Simulation summary

compound & symmetry & case & functional & remark & result \\
\hline
KPH & P1, No. 1 & under uniaxial strain of -3% in the [100] direction & HSE06 & - & theoretical minimum vertical band gap 2.718 eV; hole effective mass (harmonic mean over directions) 1.326 m_0 \\
SrCoNi$_3$O$_8$ & R-3m, No. 166 & - & r²SCAN & without LO-TO splitting & highest Γ-point phonon frequency 636 1/cm \\
RhBiSe & P2$_1$3, No. 198 & P = 3 GPa & HSE06 & - & theoretical minimum vertical band gap 1.087 eV; median optical transition energy 2.925 eV \\
NaLiTlPO4 & I-4 & - & DSH & - & theoretical bandgap energy 6.02 eV \\
TiMoCo & P3m1 & - & optB88-vdW+SOC & - & magnetic moment 0.20 μ_B/atom \\
ordered Ti$_{0.8}$Zr$_{0.2}$Fe & P4/mmm, No. 123 & P = 6 GPa & r²SCAN & - & V/N 12.9 Å3/atom \\
Ti$_3$Co$_7$ & C2/m, No. 12 & - & r2SCAN-L & - & theoretical bandgap energy 0.00 eV \\
MnGe4S5 & I4 & - & PBEsol & not the ground state & V/N 18.6 Å3/atom \\